At the r²SCAN level, LiSb3O4Br2 [No. 38] (biaxial ε∥ = -1%, (100) plane) shows a harmonic mean of the directional hole effective masses of 0.833 m_e, a ΔE vs. the undeformed cell of 1.495 meV atom⁻¹ and a half-trace of the in-plane stress tensor (compression negative) of -1.392 GPa.